First-principles data

Task: estimate the CCSD(T)//PBE0-D3(BJ) result for the gas-phase reaction WCl5(SMe) → WCl5 + SMe (remark: not checked against measurements; spin-orbit coupling is treated only roughly).
Answer: bond dissociation enthalpy at 298 K 140.8 kJ/mol

Task: estimate the ωB97M-V//PBE0-D3(BJ) result for the gas-phase reaction TiF4(C2H4) → TiF4 + C2H4 (remark: not checked against measurements; a ligand is only loosely held).
Answer: bond dissociation enthalpy at 298 K 13.8 kJ/mol, Gibbs free energy of reaction at 298 K and 1 bar -19 kJ/mol, Gibbs free energy of reaction at 500 K and 1 bar -43 kJ/mol and Gibbs free energy of reaction at 700 K and 1 bar -67 kJ/mol

Task: estimate the ωB97M-V//PBE0-D3(BJ) result for the gas-phase reaction AlMe2(OH) → AlMe2 + OH (remark: not checked against measurements).
Answer: bond dissociation enthalpy at 298 K 552.9 kJ/mol, Gibbs free energy of reaction at 298 K and 1 bar 510 kJ/mol, Gibbs free energy of reaction at 500 K and 1 bar 480 kJ/mol and Gibbs free energy of reaction at 700 K and 1 bar 451 kJ/mol

Task: estimate the ωB97M(2)//PBE0-D3(BJ) result for the gas-phase reaction B(NH2)2(NMe2) → B(NH2)2 + NMe2 (remark: not checked against measurements).
Answer: bond dissociation enthalpy at 298 K 472.6 kJ/mol

Q: What does r2SCAN-D4//PBE0-D3(BJ) give for the gas-phase reaction Hf(SMe)4 → Hf(SMe)3 + SMe (remark: not checked against measurements)?
A: The bond dissociation enthalpy at 298 K is 372.8 kJ/mol.

Q: What does CCSD(T)//PBE0-D3(BJ) give for the gas-phase reaction BF3(NMe3) → BF3 + NMe3?
A: The bond dissociation enthalpy at 298 K is 124.2 kJ/mol.

Task: estimate the ωB97M-V//PBE0-D3(BJ) result for the gas-phase reaction Ga(dmp)3 → Ga(dmp)2 + dmp (dmp: 3-dimethylaminopropyl) (remark: not checked against measurements).
Answer: bond dissociation enthalpy at 298 K 318.6 kJ/mol, Gibbs free energy of reaction at 298 K and 1 bar 250 kJ/mol, Gibbs free energy of reaction at 500 K and 1 bar 201 kJ/mol and Gibbs free energy of reaction at 700 K and 1 bar 151 kJ/mol

Task: estimate the PBE0-D3(BJ) result for the gas-phase reaction Cd(NH2)2 → Cd(NH2) + NH2 (remark: not checked against measurements).
Answer: bond dissociation enthalpy at 298 K 276.7 kJ/mol and ΔS$_{rxn}$ at 298 K and 1 bar 153 J/(mol K)

Q: What does PBE0-D3(BJ) give for the gas-phase reaction CrF3 → CrF2 + F?
A: The bond dissociation enthalpy at 298 K is 442.4 kJ/mol and the ΔS$_{rxn}$ at 298 K and 1 bar is 137 J/(mol K).

Task: estimate the r2SCAN-D4//PBE0-D3(BJ) result for the gas-phase reaction HfMe4 → HfMe3 + Me (remark: not checked against measurements).
Answer: bond dissociation enthalpy at 298 K 318.8 kJ/mol

Task: estimate the ωB97M-V//PBE0-D3(BJ) result for the gas-phase reaction YCp3(PMe3) → YCp3 + PMe3 (remark: not checked against measurements).
Answer: bond dissociation enthalpy at 298 K 88.4 kJ/mol, Gibbs free energy of reaction at 298 K and 1 bar 37 kJ/mol, Gibbs free energy of reaction at 500 K and 1 bar 2 kJ/mol and Gibbs free energy of reaction at 700 K and 1 bar -33 kJ/mol

Task: estimate the r2SCAN-D4//PBE0-D3(BJ) result for the gas-phase reaction AlMe2(OiPr) → AlMe2 + OiPr (remark: not checked against measurements).
Answer: bond dissociation enthalpy at 298 K 466.0 kJ/mol

Q: What does CCSD(T)//PBE0-D3(BJ) give for the gas-phase reaction Hf(NMe2)4(OH2) → Hf(NMe2)4 + H2O (remark: not checked against measurements; a species has a lower, rearranged form)?
A: The bond dissociation enthalpy at 298 K is 30.1 kJ/mol.

Q: What does PBE0-D3(BJ) give for the gas-phase reaction ScFCl2 → ScCl2 + F (remark: not checked against measurements)?
A: The bond dissociation enthalpy at 298 K is 635.2 kJ/mol and the ΔS$_{rxn}$ at 298 K and 1 bar is 130 J/(mol K).

Q: What does r2SCAN-D4//PBE0-D3(BJ) give for the gas-phase reaction NbF5(PMe3) → NbF5 + PMe3 (remark: not checked against measurements)?
A: The bond dissociation enthalpy at 298 K is 108.8 kJ/mol.

Task: estimate the ωB97M(2)//PBE0-D3(BJ) result for the gas-phase reaction Zr(NMe2)4(NHMe2) → Zr(NMe2)4 + HNMe2 (remark: not checked against measurements).
Answer: bond dissociation enthalpy at 298 K 60.7 kJ/mol